Calculated properties

| Formula | Symmetry | Theory | Remark | Formation energy from the elements [eV/atom] |
|---|---|---|---|---|
| ordered Cd0.25Hg0.25Zn0.5Se | R3m, rhombohedral | rSCAN | doubtful: it includes the strain energy of another functional's geometry | -0.6 |
| ordered Cs1.5Rb0.5CuP | Pm, monoclinic | r²SCAN | - | -0.4 |
| Al3NPAs | P3m1 | PET-OMAD-S (machine-learned potential) | - | -0.5 |
| ordered Al0.75In0.25Sb | P-43m, cubic | PBEsol | - | -0.1 |
| palladium silver carbide (PdAgC2) | R-3m, rhombohedral | TM | - | 1.7 |
| manganese iron selenide (MnFeSe2) | P-4m2, tetragonal | r2SCAN+rVV10 | - | -0.3 |
| LaAgOS | Cmme | WC | - | -2.1 |
| Ge2Si7C | R3m, rhombohedral | LDA | - | 0.2 |
| Ti3RuPt2Fe3Al3 | Imm2, orthorhombic | PET-OMat-S (machine-learned potential) | - | -0.7 |
| titanium zirconium germanide (TiZrGe) | P4/nmm, tetragonal | LDA | doubtful: it includes the strain energy of another functional's geometry | -0.5 |
| Ni-Sn compound Ni2Sn | Fd-3m, cubic | HSE06 | - | 0.0 |
| Sc3LiAl2 | P4/mmm | PBEsol | - | -0.3 |
| rubidium potassium oxide (RbKO) | R-3m, rhombohedral | AM05 | - | -1.1 |
| Au2ZnSnSe3S | Cm, monoclinic | HSE06 | - | -0.3 |
| Sc-Ta-Al compound ScTaAl4 | F-43m, cubic | LAK | - | -0.4 |
| ordered GaTe0.5Se0.25S0.25 | R3m, rhombohedral | r2SCAN+rVV10 | - | -0.5 |
| MgCuIn | F-43m | RPA@r2SCAN | - | -0.1 |
| Sc3Pd2Zn3 | P-62m | rev-vdW-DF2 | doubtful: it includes the strain energy of another functional's geometry | -0.6 |
| In6NP4As | R3 | PBEsol | - | -0.1 |
| ordered Mg2LaAl0.5In0.5O | I4/mmm, tetragonal | PBEsol | - | -1.1 |
| Rh-Al compound Rh5Al3 | Cmmm, orthorhombic | optB86b-vdW | doubtful: it includes the strain energy of another functional's geometry | -0.7 |
| CaFeS2O8 | C2/m, monoclinic | HSE06 | - | -1.9 |
| ZnAlBTe4 | I-4, tetragonal | LDA | - | -0.1 |
| Nb4Mo | I4/m | PET-OMAD-S (machine-learned potential) | - | -0.1 |